DFT results

At the hybrid DFT (HSE06) level, the (110) surface of Li4PbO4 (Cmcm) (ending in Li over 2 Li, from the bulk band edges) shows an ionization potential of 6.1 eV.

At the hybrid DFT (HSE06) level, the (1 0 -2) surface plane of monoclinic B4O12PrSc3 (outermost layer half a layer of B4O12, subsurface PrSc3, from the bulk band edges) (remark: 4f levels left out) shows an electron affinity of 2.1 eV.

According to DFT (r2SCAN), the (0 1 0) surface plane of MgZn2Se3 (magnesium zinc selenide) (Cc, No. 9) (outermost layer Zn2Se2, subsurface MgZnSe2, from the bulk band edges) has an electron affinity of 3.9 eV.

At the r2SCAN with HSE06 band edges level, the point defect V_{Mg} in ordered Mg0.5Cd0.5O (R-3m, No. 166) (growth conditions giving the lowest defect formation energy) shows a formation energy with Fermi level at valence band top (charge +4) of 4.05 eV, a formation energy with Fermi level at valence band top (charge +2) of 3.05 eV, a formation energy with Fermi level at valence band top (charge 0) of 4.67 eV, a formation energy with Fermi level at valence band top (charge -1) of 4.74 eV and a formation energy with Fermi level at valence band top (charge -2) of 5.84 eV.

At the DFT (r2SCAN) level, the (0 0 1) surface plane of CoPd2Pt2 intermetallic (I4/mmm, No. 139) (outermost layer Pd, subsurface Pt) shows a tensile surface stress averaged over directions of 1.8 N/m.

At the hybrid DFT (HSE06) level, Mg on Cu's site in AgCu2PS4 (I-42m) shows a transition level above valence band (+1/-1) of 1.99 eV and a transition level below conduction band (+1/-1) of 0.55 eV.

At the DFT (r2SCAN) level, the (101) surface of YTiGe (I4/mmm) (ending in Y over Ti) shows a work function of 3.5 eV.

At the r2SCAN+rVV10 level, the (0 1 0) surface plane of AsInSe3 (Cmc2_1, No. 36) (outermost layer Se, subsurface Se and As) shows a cleavage energy of 18.3 meV/Å² and a tensile surface stress averaged over directions of 0.1 N/m.